Al₄NiSi (P4/mmm) was studied in DFT-r2SCAN, where its lattice constant a equals 4.028 Å, its lattice constant c equals 6.010 Å, its density equals 3.316 g/cm³ and its mean distance to the nearest neighbour equals 2.453 Å.

Li2GeSSe2 (Imm2) was studied in DFT-HSE06, where its lattice constant a equals 3.789 Å, its lattice constant b equals 12.00 Å, its density equals 3.441 g/cm³ and its mean distance to the nearest neighbour equals 2.369 Å.